Computed values

Task: estimate the optB88-vdW//r²SCAN+rVV10 result for the reaction [C6H5N]H* + Mo(NMe2)4 → [C6H5N]Mo(NMe2)3* + HNMe2 (Mo(NMe2)4 = tetrakis(dimethylamido)molybdenum) at a full inhibitor layer of aniline (bound by aniline → C6H6N* + ½ H2; 2.6 per nm²), less one molecule per cell, on clean Mo(110) (supercell area of 1.54 nm²) (remark: not checked against measurements).
Answer: reaction energy before product desorption, relative to the separated reactants -1.13 eV and E(separated products) − E(separated reactants) -0.76 eV

Task: estimate the optB88-vdW//rev-vdW-DF2 result for cyclo[CH2CHCHCHCHCHCHCH](ads) → cyclo[CCHCH2CHCHCHCHCH](ads) + H(ads) on the Al-terminated (001) surface of θ-CuAl2 (remark: not checked against measurements).
Answer: ΔE_r (each adsorbed species calculated separately) 0.35 eV

Task: estimate the RPBE//rev-vdW-DF2 result for the reaction CHCHCHCCH* → CHCHCHC* + CH* on Si-terminated CoSi2(111) (remark: not checked against measurements).
Answer: ΔE_r (each adsorbed species calculated separately) 1.55 eV

Q: What does RPBE//rev-vdW-DF2 give for the formation of CH3CH(CH3)CH3* and TaF4* from Ta(CH3CH(CH2)CH3)F4* and H* on the Al termination of Al3Ta(110) (remark: this method puts whole depositions too far uphill)?
A: The ΔE_r (each adsorbed species calculated separately) is -1.10 eV.

Task: estimate the RPBE//rev-vdW-DF2 result for splitting of CHCC(O)CHC* into co-products CCHCO* and CHC* on the (211) face of iridium (remark: not checked against measurements).
Answer: ΔE_r (each adsorbed species calculated separately) -0.56 eV

Task: estimate the rev-vdW-DF2//r²SCAN+rVV10 result for the reaction AsH3(g) → AsH2* + H* (dissociative adsorption) at facing atoms of two dimer rows (bare Si and bare Si) on clean silicon (001) surface with a 2×1 reconstruction (surface supercell of 2.36 nm²) (remark: not checked against measurements; a state with two lone dangling bonds may have a lower, spin-polarized form).
Answer: product energy referenced to the separated reactants -1.87 eV

Q: What does rev-vdW-DF2//r²SCAN+rVV10 give for the reaction HfCl4 → HfCl3* + Cl* at a full inhibitor layer of butanethiol (bound by BuSH + OH* → C4H9S* + H2O; 5.7 per nm²), less one molecule per cell, on wurtzite-structure (B4) CoO(0001) with 5.7 bridging OH per nm², standing in for the native oxide of cobalt (supercell area of 1.40 nm²) (remark: not checked against measurements; in the adsorbed product the ligand only bridges to the surface; other bonds change too; this method nearly closes the oxide's gap)?
A: The reaction energy before product desorption, relative to the separated reactants is -0.60 eV.

Task: estimate the optB88-vdW//rev-vdW-DF2 result for the reaction Mo(NH3)Cl5* → Mo(NH3)Cl4* + Cl* on Mo/N-terminated β-Mo2N(001) (remark: this method puts whole depositions too far uphill).
Answer: ΔE_r (each adsorbed species calculated separately) -2.57 eV

Q: What does rev-vdW-DF2 give for the surface reaction Zn(C2H5)2F(ads) + RuOF3(ads) → RuO(C2H5)F3(ads) + Zn(C2H5)F(ads) on Ru(0001) (remark: this method puts whole depositions too far uphill)?
A: The ΔE_r (each adsorbed species calculated separately) is -0.38 eV.

Task: estimate the r²SCAN+rVV10//rev-vdW-DF2 result for SiH2I* dissociation to SiHI* + H* on Ni-terminated δ-Ni2Si(100) (cell axes ordered b < a < c) (remark: not checked against measurements; a pose with a barely broken bond is lower).
Answer: ΔE_r (each adsorbed species calculated separately) 0.28 eV

Task: estimate the rev-vdW-DF2//r²SCAN+rVV10 result for the reaction NH3(g) → NH2* + H* (dissociative adsorption; NH2 goes to the Si atom and H to the Ge atom) at neighbouring atoms of two dimers in one row (bare Si and bare Ge) on clean silicon (001) surface with a 2×1 reconstruction (surface supercell of 2.36 nm²) (remark: not checked against measurements; a state with two lone dangling bonds may have a lower, spin-polarized form).
Answer: product energy referenced to the separated reactants -1.26 eV

Q: What does r²SCAN+rVV10//rev-vdW-DF2 give for the reaction SiH3OCH(CH2N(CH3)2)(CH3)* → SiH2OCH(CH2N(CH3)2)(CH3)* + H* on Si-terminated NiSi2(111) (remark: not checked against measurements)?
A: The ΔE_r (each adsorbed species calculated separately) is -1.10 eV.

Q: What does HSE06-D3(BJ)//r²SCAN+rVV10 give for the reaction OH* + BuNH2 → C4H10N* + H2O (BuNH2 = butylamine) on amorphous Al2O3 with 7.2 OH per nm² (1.11 nm² cell) (remark: not checked against measurements; one patch of a glass that a learned potential made; the slab has a lower form)?
A: The reaction energy before product desorption, relative to the separated reactants is -0.36 eV, the E(separated products) − E(separated reactants) is 0.39 eV, the ΔE_rxn (separated reactants → separated products, surface annealed) is 0.21 eV and the desorption energy of the gaseous by-product is 0.75 eV.

Task: estimate the rev-vdW-DF2 on r²SCAN+rVV10 geometries result for the reaction Si-O + H2 → Si-H + H-O of one molecule with one Si-O bond in amorphous silicon oxycarbide with 9% C and no H (modelled as Si42C10O64) (at one 1.67 Å bond picked for a low transition state, with the attacked Si bonded to 4 O, and the leaving O to 2 Si at an angle of 158° to the bond) (remark: the same calculation in r2SCAN+rVV10 missed its lab check on reaction energies; the glass is a bond-switching model).
Answer: energy change on reaction, starting from the free gas and the gas-free glass (negative when favoured) 0.20 eV

Q: What does r²SCAN+rVV10 give for the reaction CoCp2 → C10H9Co* + H* (by C-H scission; CoCp2 = bis(cyclopentadienyl)cobalt) on clean W(110) (supercell area of 1.13 nm²) (remark: not checked against measurements)?
A: The reaction energy before product desorption, relative to the separated reactants is -2.82 eV.

Q: What does optB88-vdW//rev-vdW-DF2 give for the reaction Co(CH2CHCH2)* + O* → Co* + CH2CHCH2O* on Co(0001) (remark: this method puts whole depositions too far uphill)?
A: The ΔE_r (each adsorbed species calculated separately) is 0.62 eV.

Task: estimate the RPBE//rev-vdW-DF2 result for AlHCl(ads) → AlH(ads) + Cl(ads) on RhAl(110) with mixed Al/Rh termination (remark: this method puts whole depositions too far uphill; a bond is so stretched that an adsorbate may be little more than its pieces).
Answer: ΔE_r (each adsorbed species calculated separately) 0.93 eV

Task: estimate the rev-vdW-DF2//r²SCAN+rVV10 result for the reaction O-Hf(NEtMe)3* + OH → O-Hf(NEtMe)2(OH)* + NEtMe (ligand's substitution by a radical; following O-H* + Hf(NEtMe)4 → O-Hf(NEtMe)3* + HNEtMe; the grafted Hf is bonded to one O and one OH of the surface) on hydroxylated α-cristobalite SiO2(101) with 4.9 single silanols per nm² (surface supercell of 1.63 nm²) (remark: not checked against measurements).
Answer: E(separated products) − E(separated reactants) -1.79 eV

Task: estimate the r²SCAN+rVV10//rev-vdW-DF2 result for splitting of chemisorbed MoOI4 into adsorbed MoOI3 and an iodine adatom on Si-terminated MoSi2(112) with the tetragonal structure (remark: this method puts whole depositions too far uphill; the surface itself rearranges).
Answer: ΔE_r (each adsorbed species calculated separately) -1.31 eV

Q: What does optB88-vdW//rev-vdW-DF2 give for dissociation of adsorbed Ti(CH3)Cl into Ti(CH3)* and Cl* on Si-terminated C54 TiSi2(111) (remark: this method puts whole depositions too far uphill)?
A: The ΔE_r (each adsorbed species calculated separately) is 0.64 eV.

Q: What does rev-vdW-DF2 give for the reaction Ta(CH3O)* + H* → Ta* + CH3OH* on Si-terminated TaSi2(10-12) (remark: this method puts whole depositions too far uphill)?
A: The ΔE_r (each adsorbed species calculated separately) is 2.19 eV.

Task: estimate the rev-vdW-DF2//r²SCAN+rVV10 result for the reaction [C5H7O2]* + TiCl4 → Cl* + [C5H7O2]TiCl3 at a full inhibitor layer of acetylacetone (enol) (bound by Hacac + NH2* → C5H7O2* + NH3; 3.4 per nm²) on amorphous Si3N4 surface with 4.3 NH2 nm⁻² and 4.3 NH nm⁻² (supercell area of 1.16 nm²) (remark: not checked against measurements; its edge-sharing tetrahedra may be unusually reactive; one patch of a glass that a learned potential made; the slab has a lower form).
Answer: reaction energy before product desorption, relative to the separated reactants -1.16 eV and E(separated products) − E(separated reactants) -0.28 eV

Q: What does r²SCAN+rVV10//rev-vdW-DF2 give for EtCp* + O* → cyclo[C(CHCH3)CHCHCHCH]* + OH* on Rh(211) (remark: not checked against measurements; the slab's lower magnetic state isn't used)?
A: The ΔE_r (each adsorbed species calculated separately) is -0.61 eV.

Task: estimate the optB88-vdW//rev-vdW-DF2 result for dissociation of adsorbed SiH3I into adsorbed SiH2I and an adsorbed H atom on Si-terminated PtSi(011) (axes b < a < c) (remark: not checked against measurements).
Answer: ΔE_r (each adsorbed species calculated separately) -1.26 eV

Q: What does r²SCAN+rVV10 give for the reaction H(g) + SiH3* → SiH2* + H2(g) (abstraction by a radical) at a surface Si atom on otherwise hydrogen-covered 4H-SiC(11-20) (with an H-terminated C neighbour, 1.07 nm² supercell) (remark: not checked against measurements)?
A: The E(separated products) − E(separated reactants) is -0.88 eV.

Q: What does r²SCAN+rVV10//rev-vdW-DF2 give for loss of a C atom from CCCC* to the Al/Ir-terminated IrAl(110) surface, leaving CCC* + C* (remark: not checked against measurements)?
A: The ΔE_r (each adsorbed species calculated separately) is 0.93 eV.

Q: What does r²SCAN+rVV10 give for the reaction HfCl4 → HfCl3* + Cl* at a full inhibitor layer of butylphosphonic acid (bound by BuPO3H2 → PC4H10O3* + ½ H2; 5.4 per nm²), less one molecule per cell, on clean Cu(111) (supercell area of 1.48 nm²) (remark: not checked against measurements; the inhibitors move aside, over an unknown barrier; the reference layer relaxed to a lower form)?
A: The reaction energy before product desorption, relative to the separated reactants is -1.68 eV.

Task: estimate the r²SCAN+rVV10//rev-vdW-DF2 result for the reaction RuHF4* + H* → RuF4* + H2* on Al-terminated RuAl(100) (remark: this method puts whole depositions too far uphill).
Answer: ΔE_r (each adsorbed species calculated separately) 0.00 eV

Task: estimate the RPBE//rev-vdW-DF2 result for the reaction CH3CCHC* → CH2CCHC* + H* on Ni/Si-terminated NiSi(111) (remark: not checked against measurements).
Answer: ΔE_r (each adsorbed species calculated separately) 0.41 eV

Q: What does r²SCAN+rVV10 give for the etch step *AlCl2 + *Cl → AlCl3(g) (the Al is an adatom, and takes Cl from the terrace) on (110) surface of NiAl with 1.1 terrace Cl per nm² (cell area 0.92 nm²) (remark: not checked against measurements)?
A: The ΔE_r for forming the separated products is 1.72 eV, the E_rxn to the adsorbed product state is 0.14 eV, the product desorption energy is 1.58 eV, the ΔE_rxn with the product adsorbed in its lowest-energy form found is -0.10 eV and the desorption energy of the gas-phase product from its most stable adsorbed configuration found is 1.82 eV.

Q: What does RPBE//rev-vdW-DF2 give for the reaction Ru(CO)5* → Ru(CO)4* + CO* on Ru/Si-terminated CsCl-type RuSi(110) (remark: this method puts whole depositions too far uphill)?
A: The ΔE_r (each adsorbed species calculated separately) is -1.65 eV.

Q: What does optB88-vdW//rev-vdW-DF2 give for the decomposition of adsorbed Ta((CH3)3CN)(NH) to adsorbed Ta(NH) and (CH3)3CN on the nitrogen-terminated (10-11) surface of ε-TaN (remark: this method puts whole depositions too far uphill)?
A: The ΔE_r (each adsorbed species calculated separately) is -0.10 eV.